{"compound": "LaOsO₅", "space_group": "C2/c, no. 15", "method": "r²SCAN", "hole effective mass along [001] [m_e]": 0.64, "mh* along b [m_e]": 1.9}
{"compound": "CuSiP₂", "space_group": "I4̄2d, no. 122", "method": "r²SCAN", "Vzz at the Cu nucleus [×10²¹ V/m²]": 0.33, "(Vxx − Vyy)/Vzz at the Cu site": 0.00, "unsigned quadrupole coupling constant (QCC) of Cu [MHz]": 1.77, "highest Cu NQR frequency [MHz]": 0.886, "Vzz at the Si nucleus [×10²¹ V/m²]": 0.07, "(Vxx − Vyy)/Vzz at the Si site": 0.00}